Task: estimate the r²SCAN result for Sc₁₅Ta₁₆O₆₀(AsO₄) (space group C2).
Answer: mass density 6.92 g cm⁻³, energy relative to competing phases 12 meV/atom and cohesion energy 7.28 eV/atom

Task: estimate the r²SCAN+D4 result for Sb₃Te₂ (space group C2/m).
Answer: mass density 6.30 g cm⁻³, energy relative to competing phases 26 meV/atom and Fermi-level density of states 0.11 per eV per atom